| Compound | Case | Theory | Remark | E_a(molecular desorption, 250 °C) in the Arrhenius rate law [eV] | Base-10 logarithm of the rate constant for desorption of the intact molecule in s⁻¹ at 150 °C | Base-10 logarithm of the rate constant for desorption of the intact molecule in s⁻¹ at 250 °C |
|---|---|---|---|---|---|---|
| methylated amorphous SiO2 with 2.8 Si-CH3/nm² and 1.4 OH/nm² (model of SiOCH) | bis(cyclopentadienyl)dimethylhafnium adsorbed, 1.45 nm² cell | transition-state theory on rev-vdW-DF2//r2SCAN+rVV10 | not checked against measurements; one patch of a glass that a learned potential made; the slab may have a lower form | 0.55 | 11.3 | 12.6 |